Computed values

Ge$_3$La (R$\bar{3}$m, #166), neutral He$_\text{i}$, 48-atom cell
functional: PBEsol
N(E) within ~0.4 eV of E$_F$: 0.480 states/eV per atom

Fe$_4$Nb$_5$Si$_4$ (I4/m, #87), neutral V$_\text{Si}$, 26-atom cell
functional: PBEsol
remark: doubtful
N(E) within ~0.4 eV of E$_F$: 0.788 states/eV per atom
spin polarization around the Fermi energy: 0.17 %
net spin magnetization integrated over the cell: 1.899 μ_B
maximum local spin moment: 1.079 μ_B

Ca$_2$NiSi$_3$ (P$\bar{6}$2m, #189)
functional: SOGGA
N(E) within ~0.4 eV of E$_F$: 0.364 states/eV per atom

Mo$_3$S$_5$Se$_3$Ti (Cm, #8)
functional: LDA
N(E) within ~0.4 eV of E$_F$: 0.335 states/eV per atom